DFT results

According to transition-state theory on ωB97M-V//r²SCAN+rVV10, the reaction SnH4(g) + H* → SnH3* + H2(g) (exchange with a surface group; the molecule's Sn atom gives one of its own H atoms to the leaving group, and takes the surface's) at a surface Si atom on H-covered Si(001)-2×1 (slab model with a 2.36 nm² lateral cell) (remark: not checked against measurements) has a base-10 logarithm of the per-site rate (s⁻¹, per free site) of barrier crossing from the gas at 1 Torr and 400 °C of -10.2, a base-10 logarithm of the per-site rate (s⁻¹, per free site) of barrier crossing from the gas at 1 Torr and 600 °C of -6.7, a base-10 logarithm of the per-site rate (s⁻¹, per free site) of barrier crossing from the gas at 1 Torr and 800 °C of -4.4, a base-10 logarithm of the per-site rate (s⁻¹, per free site) of barrier crossing from the gas at 1 Torr and 1000 °C of -2.8, a log10 of the rate constant in s⁻¹ from the adsorbed state at 400 °C of -2.7 and a log10 of the rate constant in s⁻¹ from the adsorbed state at 600 °C of 1.2.
At the transition-state theory on rev-vdW-DF2//r²SCAN+rVV10 level, the reaction O-GaMe2* + NH2 → O-GaMe(CH2)* + NH3 (hydrogen abstraction by a radical; following O-H* + GaMe3 → O-GaMe2* + CH4; the grafted Ga is bonded to one O and one OH of the surface) on hydroxylated α-cristobalite SiO2(101) (single silanols, 4.9 OH/nm²) (simulation box cross-sectional area: 1.63 nm2) (remark: not checked against measurements; a lower path may exist; depends by tenths of an eV on whether the radical is hydrogen-bonded; depends on whether the radical takes a hydrogen bond) shows a log10 reaction rate (s⁻¹ per free site, from the gas, 1 Torr, 100 °C) of 3.4, a log10 reaction rate (s⁻¹ per free site, from the gas, 1 Torr, 200 °C) of 3.2, a log10 reaction rate (s⁻¹ per free site, from the gas, 1 Torr, 300 °C) of 3.2, a log10 reaction rate (s⁻¹ per free site, from the gas, 1 Torr, 400 °C) of 3.2, a log10 of the rate constant (s⁻¹) for reaction from the adsorbed state at 100 °C of 7.1 and a log10 of the rate constant (s⁻¹) for reaction from the adsorbed state at 200 °C of 8.2.
At the transition-state theory on RPBE//r²SCAN+rVV10 level, the reaction SiH3CH3(g) → SiH2CH3* + H* (dissociative adsorption) at the two atoms of one dimer (bare Si and bare Si) on clean Si(001)-2×1 with a single Ge atom at the nearest non-bonded equivalent surface site (slab model with a 2.36 nm² lateral cell) (remark: r2SCAN+rVV10 missed its lab check on barriers) shows a base-10 logarithm of the per-site rate (s⁻¹, per free site) of barrier crossing from the gas at 1 Torr and 400 °C of -0.8, a base-10 logarithm of the per-site rate (s⁻¹, per free site) of barrier crossing from the gas at 1 Torr and 600 °C of -0.1, a base-10 logarithm of the per-site rate (s⁻¹, per free site) of barrier crossing from the gas at 1 Torr and 800 °C of 0.4 and a base-10 logarithm of the per-site rate (s⁻¹, per free site) of barrier crossing from the gas at 1 Torr and 1000 °C of 0.7.
According to transition-state theory on r²SCAN+rVV10, the ligand transfer F* + SiBr4 → Br* + SiFBr3, which hands Br to a top Zn atom (originally bonded to 4 F and 1 O) on fluorinated wurtzite ZnO(10-10) with 11.9 F/nm² (periodic surface cell, 1.34 nm² in area) (remark: this method missed its lab check on barriers; the surface is metastable, as it has a lower form) has a log10 of the rate per empty site in s⁻¹ for gas-phase reactant at 1 Torr crossing the barrier at 150 °C of 2.1, a log10 of the rate per empty site in s⁻¹ for gas-phase reactant at 1 Torr crossing the barrier at 250 °C of 1.8, a log10 of the rate per empty site in s⁻¹ for gas-phase reactant at 1 Torr crossing the barrier at 350 °C of 1.6, a log10 of the rate constant (s⁻¹) from the adsorbed state at 150 °C of 7.6, a log10 of the rate constant (s⁻¹) from the adsorbed state at 250 °C of 8.5 and a log10 of the rate constant (s⁻¹) from the adsorbed state at 350 °C of 9.1.
According to transition-state theory on rev-vdW-DF2//r²SCAN+rVV10, the etch step (*Ge)3GeH + HF(g) → (*Ge)3GeF + H2(g) (HF replacing H) on H-covered Ge(111) with one adatom bound to each topmost Ge (simulation box with 1.25 nm² in-plane area) (remark: r2SCAN+rVV10 missed its lab check on barriers) has a log10 reaction rate (s⁻¹ per free site, from gas, 1 Torr, 25 °C) of -14.0, a log10 reaction rate (s⁻¹ per free site, from gas, 1 Torr, 250 °C) of -6.4, a log10 reaction rate (s⁻¹ per free site, from gas, 1 Torr, 600 °C) of -2.2 and a log10 of the rate constant in s⁻¹ for reaction from the adsorbed state at 25 °C of -7.4.
According to transition-state theory on RPBE//r²SCAN+rVV10, the etch step *HfCl3 + HF(g) → *HfCl3-F + H (on 1 O) (HF splitting its H-F bond) on chlorinated (-111) surface of monoclinic HfO2, with 2.3 terminal and 6.9 bridging Cl per nm² (periodic surface cell, 1.31 nm² in area) (remark: not checked against measurements; includes the strain of a crowded layer) has a log10 of the rate per empty site in s⁻¹ for gas-phase reactant at 1 Torr crossing the barrier at 25 °C of -20.5, a log10 of the rate per empty site in s⁻¹ for gas-phase reactant at 1 Torr crossing the barrier at 250 °C of -10.8 and a log10 of the rate per empty site in s⁻¹ for gas-phase reactant at 1 Torr crossing the barrier at 600 °C of -5.6.
According to transition-state theory on rev-vdW-DF2//r²SCAN+rVV10, the reaction SiH3(g) + H* → SiH4(g) (abstraction by a radical) at a surface C atom on 4H-SiC(000-1):H surface (simulation box cross-sectional area: 0.98 nm2) (remark: r2SCAN+rVV10 missed its lab check on barriers) has a log10 reaction rate (s⁻¹ per free site, from the gas, 1 Torr, 1100 °C) of 3.7, a log10 reaction rate (s⁻¹ per free site, from the gas, 1 Torr, 1350 °C) of 4.0 and a log10 reaction rate (s⁻¹ per free site, from the gas, 1 Torr, 1600 °C) of 4.2.
At the transition-state theory on RPBE//r²SCAN+rVV10 level, the etch step *NH + HCl(g) → Cl (on 1 Ta) + *NH-H (HCl splitting its H-Cl bond; once the site has reacted with 1 HCl) on bare cubic TaN(100), distorted (periodic surface cell, 1.54 nm² in area) (remark: not checked against measurements; a barrierless path may exist; its electronic state is in doubt; the ideal slab's distortion is peculiar to this cell) shows a log10 of the rate per empty site in s⁻¹ for gas-phase reactant at 1 Torr crossing the barrier at 25 °C of -5.0, a log10 of the rate per empty site in s⁻¹ for gas-phase reactant at 1 Torr crossing the barrier at 250 °C of -1.6 and a log10 of the rate per empty site in s⁻¹ for gas-phase reactant at 1 Torr crossing the barrier at 600 °C of 0.3.